Calculations on Rh on Zr's site in ZrO2 [Pca21] with r²SCAN with HSE06 band edges (remark: less sure for a partly filled d or f shell; the host's gap may be too narrow) yield an E(+/2+) - E_VBM of 0.78 eV, an E_CBM - E(+/2+) of 4.72 eV, an E(0/+) - E_VBM of 1.41 eV, an E_CBM - E(0/+) of 4.09 eV, an E(-/0) - E_VBM of 2.10 eV and an E_CBM - E(-/0) of 3.39 eV.
Calculations on Si on Hf's site next to interstitial N in monoclinic HfO2 [P21/c] (in its lowest form at each charge) with HSE (remark: not checked against measurements) yield an E(-/+) - E_VBM of 2.66 eV, a linear pressure coefficient of ε(+1/-1) − E_VBM of 11 meV/GPa and a d(EC − ET)/dp, +1/-1 level of -11 meV/GPa.
Calculations on silver at the silicon position in 4H-silicon carbide (at the h site of Si, total magnetic moment 1 μ_B for q = -2 and 0 μ_B for q = -3, metastable configuration for q = -3) with DD-r²SCAN yield an E(3-/2-) - E_VBM of 2.70 eV and an E_CBM - E(3-/2-) of 0.80 eV.